First-principles data

[r2SCAN] Zr-Ag-In compound ZrAg3In [Cmcm, No. 63]: permittivity at 633 nm (ε1) = 1.4, permittivity at 633 nm (ε2) = 20
[r2SCAN] Sc-Pd-Pb compound ScPd2Pb [Fm-3m, No. 225]: plasma frequency = 4.94 eV, rms Fermi velocity = 6.21 ×10⁵ m/s, resistivity times mean free path = 13.1 ×10⁻¹⁶ Ω m²